| Crystal | Symmetry | System | Functional | Result |
|---|---|---|---|---|
| SrNiCuZn | R3m | - | WC | D(E) averaged from about 0.4 eV below to about 0.4 eV above E$_F$ 0.513 states/eV per atom |
| CaPdCuZn | R3m | (11-20) surface, 4.3 Å film | PBEsol | D(E) averaged from about 0.2 eV below to about 0.2 eV above E$_F$ 0.404 states/eV per atom |